Calculated properties

## gas-phase reaction Zr(MeCp)I3 → Zr(MeCp)I2 + I
a collision-limit estimate on PBE0-D3(BJ) results
remark: not checked against measurements
upper bound on log10(k∞/s⁻¹) at 200 °C: -17.0
upper bound on log10(k∞/s⁻¹) at 300 °C: -11.0
upper bound on log10(k∞/s⁻¹) at 400 °C: -6.8

## gas-phase reaction InMe2(tBu) → InMe2 + tBu
a collision-limit estimate on r2SCAN-D4//PBE0-D3(BJ) results
remark: not checked against measurements
upper bound on log10(k∞/s⁻¹) at 200 °C: -1.0
upper bound on log10(k∞/s⁻¹) at 300 °C: 2.5
upper bound on log10(k∞/s⁻¹) at 400 °C: 5.0

## gas-phase reaction [Ca(OEt)2]2 → 2 Ca(OEt)2
a collision-limit estimate on ωB97M(2)//PBE0-D3(BJ) results
remark: not checked against measurements
upper bound on log10(k∞/s⁻¹) at 200 °C: -5.8
upper bound on log10(k∞/s⁻¹) at 300 °C: -1.1
upper bound on log10(k∞/s⁻¹) at 400 °C: 2.3

## gas-phase reaction LiMe → Li + Me
a collision-limit estimate on ωB97M-V//PBE0-D3(BJ) results
remark: not checked against measurements
upper bound on log10(k∞/s⁻¹) at 200 °C: -7.4
upper bound on log10(k∞/s⁻¹) at 300 °C: -3.4
upper bound on log10(k∞/s⁻¹) at 400 °C: -0.5